Computed values

We ran PBEsol (partly with r²SCAN force constants) + T-matrix and Boltzmann transport on calcium replacing silicon in β-Si₃N₄ (charge state -2, free-carrier scattering neglected, directionally averaged) (remark: the same calculation in r2SCAN missed its lab check on dopants that give free carriers; the defect's scattering is probably a little low; rough, as it's largely extrapolated to long waves; this method makes the pure crystal's conductivity far too high) and found that its κ_L at 300 K with 1 × 10²¹ defects/cm³ is 15.6 W m⁻¹ K⁻¹.

When tin replacing carbon in 4H-SiC (4H polytype, C(h) site, q = +1, 1 unpaired electron, no phonon-carrier scattering, directionally averaged) is calculated with PBEsol (partly with r²SCAN force constants) + T-matrix and Boltzmann transport (remark: the same calculation in r2SCAN missed its lab check on dopants that give free carriers; the defect's scattering is probably a little low; leaves out scattering by the defect's spin or reorientation; rough, as its electronic state depends on the k-points; sensitive to a small gap between the defect's levels), the lattice contribution to the thermal conductivity at 300 K with 1 × 10¹⁷ defects per cm³ is 419 W m⁻¹ K⁻¹, the lattice thermal conductivity (LTC) with 1 × 10^18 defects/cm^3 at T = 300 K is 383 W m⁻¹ K⁻¹, the lattice thermal conductivity κ_l (300 K, 1e19 defects/cm³) is 271 W m⁻¹ K⁻¹ and the k_ph (300 K, defect conc. 1e20 cm⁻³) is 116 W m⁻¹ K⁻¹.

We ran HSE06 (partly with r²SCAN force constants) + T-matrix and Boltzmann transport on boron replacing magnesium in rock-salt MgO (charge state +1, off-center B, free-carrier scattering neglected, defect concentration 1×10²⁰ cm⁻³) (remark: the same calculation in r2SCAN missed its lab check on dopants that give free carriers; the defect's scattering is probably a little low) and found that its lattice thermal conductivity at 300 K with defect scattering from force-constant changes only is 40.4 W m⁻¹ K⁻¹.

When a zinc interstitial in cubic diamond (C) (defect charge -1, spin moment 1 μ_B, 1×10²⁰ defects per cm³, phonon-electron scattering not included) is calculated with PBEsol (partly with r²SCAN force constants) + T-matrix and Boltzmann transport (remark: the same calculation in r2SCAN missed its lab check on dopants that give free carriers; leaves out scattering by the defect's spin or reorientation; from a small supercell, whose images affect the defect strongly), the κ_L (300 K, massless defect, IFC perturbation only) is 703 W m⁻¹ K⁻¹.

We ran r²SCAN + T-matrix and Boltzmann transport on nitrogen replacing oxygen in rutile SnO₂ (P4₂/mnm) (defects of charge -1 at 1×10²⁰ cm⁻³, no scattering by free electrons or holes, mean over crystal directions) (remark: this method missed its lab check on dopants that give free carriers) and found that its phonon thermal conductivity at 300 K with the defect's mass mismatch but unchanged force constants is 47.1 W m⁻¹ K⁻¹.

We ran r²SCAN + T-matrix and Boltzmann transport on gadolinium replacing aluminum in corundum (Al₂O₃) (charge q = 0, n_def = 1×10²⁰ cm⁻³) (remark: this method missed its lab check; may not be converged in the phonon mesh) and found that its lattice thermal conductivity perpendicular to the c axis at 300 K is 24.9 W m⁻¹ K⁻¹ and its c-axis lattice thermal conductivity κ_L at 300 K is 25.9 W m⁻¹ K⁻¹.

When aluminum replacing zinc in ZnInGaO₄ (R3m) (modeled as ordered, 1 x 10^20 defects per cm^3 of charge +1, ignoring phonon scattering by free carriers, mean over all directions) is calculated with PBEsol (partly with r²SCAN force constants) + T-matrix and Boltzmann transport (remark: the same calculation in r2SCAN missed its lab check on dopants that give free carriers; the real, disordered material conducts heat much less well), the phonon thermal conductivity at 300 K with the defect's mass mismatch but unchanged force constants is 22.2 W m⁻¹ K⁻¹.

We ran r²SCAN + T-matrix and Boltzmann transport on a lithium interstitial in monoclinic HfO₂ (1 × 10²⁰ defects per cm³ in the +1 charge state, phonon-carrier scattering not included, axes chosen so that a < b < c) (remark: this method missed its lab check on dopants that give free carriers; the defect's scattering is probably a little low; the host's anharmonic force constants fit less well than usual) and found that its lattice contribution to the thermal conductivity parallel to a at 300 K is 12.2 W m⁻¹ K⁻¹, its κ_ph (∥ b, T = 300 K) is 13.2 W m⁻¹ K⁻¹ and its κ_ph (⊥ ab, T = 300 K) is 10.3 W m⁻¹ K⁻¹.